Q: What does r2SCAN on r2SCAN+rVV10 geometries give for a free-standing wurtzite (P6_3mc) GaN(101̄0) slab with 6 cation layers (2x1 cell, bare film, Sc-doped at 1 Ga sites, cell area 33 Å², dopants at the surface cation sites) (remark: the same calculation in r2SCAN+rVV10 missed its lab check)?
A: The energy of segregation from the centre of the film (negative if favourable) is -0.384 eV per Sc.

Task: estimate the r2SCAN+rVV10 result for a free-standing (001) film of 6 cation layers cut from monoclinic (P21/c) HfO2 (2×1 cell, bare, doped with 2 Sc for Hf and 1 O vacancy per 53 Å² cell, dopants in the outermost cation layer) (remark: this method missed its lab check).
Answer: energy of segregation from the centre of the film (negative if favourable) -0.977 eV per Sc

Q: What does LDA on r2SCAN+rVV10 geometries give for a free-standing (001) film of 6 cation layers cut from monoclinic (P21/c) Hf0.5Zr0.5O2 (Hf and Zr in alternate planes, 2×1 cell, bare, doped with 2 Sc for Hf and 1 O vacancy per 53 Å² cell, dopants in the outermost cation layer at the face with the lower vacuum level before doping) (remark: the same calculation in r2SCAN+rVV10 missed its lab check)?
A: The energy of segregation from the centre of the film (negative if favourable) is -0.904 eV per Sc.